Computed values

Ba2CeSnS6 [P21/c] was studied in r2SCAN+rVV10, where its energy above the hull (EAH) equals 45 meV per atom, its E$_{coh}$ equals 4.85 eV per atom, its D$_{calc}$ equals 4.56 g/cc and its formation energy with SOC equals -1.776 eV per atom.

Na$_{2}$Ag$_{2}$ThS$_{4}$ (sodium silver thorium sulfide) [C2/m, #12] was studied in DFT-r2SCAN, where its energy above the hull (EAH) equals 48 meV per atom, its E$_{coh}$ equals 4.12 eV per atom, its D$_{calc}$ equals 4.95 g/cc and its formation energy with SOC equals -1.272 eV per atom.